r2SCAN+rVV10 predicts that LiBa2LuSi2 (Pccm) has a net magnetic moment of 0.00 μB/atom. r2SCAN+rVV10 gives Cs2LiScBr6 (R-3m) a net magnetic moment of 0.00 μB/atom. DFT-r2SCAN predicts that Ca2AuSi (Amm2) has a net magnetic moment of 0.00 μB/atom. DFT-r2SCAN predicts that Ca2PtPb (P4/mmm) has a net magnetic moment of 0.00 μB/atom. DFT-r2SCAN predicts that K2Be3S4 (P-4m2) has a net magnetic moment of 0.00 μB/atom. r2SCAN+D4 gives h-BN (P63/mmc) a net magnetic moment of 0.00 μB/atom. DFT-r2SCAN gives PbBiO(PO4) (P-1) a net magnetic moment of 0.00 μB/atom. optB86b-vdW predicts that 6R-TaSe2 has a net magnetic moment of 0.00 μB/atom. r2SCAN+rVV10 predicts that YSbF8 (P-1) has a net magnetic moment of 0.00 μB/atom. r2SCAN+rVV10 predicts that Sc6F11 (R-3m) has a net magnetic moment of 0.29 μB/atom. DFT-r2SCAN predicts that CeNi3 (R-3m) (remark: the magnetic order is undecided) has a net magnetic moment of 0.04 μB/atom. r2SCAN+rVV10 predicts that NdMgSnSb (P4/nmm) (remark: 4f moments left out) has a net magnetic moment of 0.00 μB/atom. DFT-r2SCAN predicts that SrSnSe2 (Pmn21) has a net magnetic moment of 0.00 μB/atom. DFT-r2SCAN gives kuksite (Pb3Zn3TeO6(PO4)2) a net magnetic moment of 0.00 μB/atom. r2SCAN+rVV10 predicts that CeZrSb (I4/mmm) has a net magnetic moment of 0.00 μB/atom. DFT-PBE predicts that Ba2La7In3O3 (Cmmm) has a net magnetic moment of 0.00 μB/atom.